DFT results

1. Sb4 Se7 Si1 (P-3m1, no. 164): r²SCAN+rVV10 C33 42.41 GPa, C44 21.69 GPa, Hill-averaged Poisson ratio 0.233
2. K2ZrF6 (P-62m): PBEsol+SOC (remark: doubtful) directionally averaged hole effective mass (harmonic mean) 7.692 m_e
3. Np1 Pt1 (Cmcm, no. 63), +2% (001) biaxial strain: r2SCAN net spin moment 2.1 μB/atom
4. stannane (I-43m, no. 217): HSE06+D3 (remark: doubtful: two programs disagree under rev-vdW-DF2) computed band gap E_g 7.0 eV
5. calcite-type InBO3 (R-3c), -2% uniaxial strain along [1-100]: r2SCAN average strain perpendicular to the loading direction 0.733 %
6. Al2 Ga1 N6 Sc3 (Cm, no. 8): SCAN mean atomic volume 12 A^3/atom
7. In1 Pt4 (Imma, no. 74): PBEsol mean atomic volume 16 A^3/atom
8. Re1 S10 Ta4 (Cm, no. 8), using the Ta₄ReSe₁₀ cell parameters: HSE06 net spin moment 0.1 μB/atom